DFT results

compound  symmetry  system  functional  work function φ [eV]
Hf<sub>2</sub>Te (0 0 1) surface  C2/m  HfTe-terminated, with Te beneath  r²SCAN  3.36
Sc<sub>2</sub>ZrCu (1 0 0) surface  P4/mmm  terminated by a half-occupied layer of Sc, with ZrCu beneath  r²SCAN  3.57
MgAl<sub>7</sub> (1 1 0) surface  Fm-3m  terminated by 4 Al, with MgAl<sub>3</sub> beneath  r²SCAN  4.18
L12 MnZn<sub>3</sub> (1 1 0) surface  -  terminated by a half-occupied layer of MnZn, with 2 Zn beneath  r²SCAN  4.30
Sc<sub>4</sub>Mg<sub>3</sub>Ni (1 0 0) surface  P4/mmm  Mg<sub>3</sub>Ni-terminated, with 4 Sc beneath  r²SCAN  3.78
RuSeS (1 1 1) surface  P2<sub>1</sub>3  terminated by 3 Se, with S beneath  r²SCAN  5.62
NdOs4P12  Im-3  (211) surface, ending in P over P, P, P and Os2P2  r²SCAN  5.08
Li<sub>4</sub>Si<sub>2</sub>H (0 2 1) surface  Cmmm  terminated by a half-occupied layer of Li, with Li and Si beneath  r²SCAN  2.51